Computed values

We ran DFT-r2SCAN on Ca12Se3F20 [C2/m, #12] and found that its average volume per atom is 15.1 Å³/atom.
We ran DFT-r2SCAN on LiBaIrF6 [P-31c, #163] and found that its average volume per atom is 15.5 Å³/atom.
When BiWO4F [P2_1/c, #14] is calculated with r2SCAN+rVV10, the average volume per atom is 14.9 Å³/atom.
When Sc3TiN3 [Cm] is calculated with DFT-PBEsol, the average volume per atom is 12.3 Å³/atom.
We ran r2SCAN+U on LiLuMo3O8 [P6_3mc, #186] and found that its average volume per atom is 11.6 Å³/atom.
When AgBi5Te2 [R3m, #160] is calculated with r2SCAN+rVV10, the average volume per atom is 32.5 Å³/atom.
We ran DFT-PBEsol on LiBeSi [P63/mmc] and found that its average volume per atom is 12.3 Å³/atom.
When AuGaTe2 [P4_2/mbc, #135] is calculated with r2SCAN+rVV10, the average volume per atom is 27.4 Å³/atom.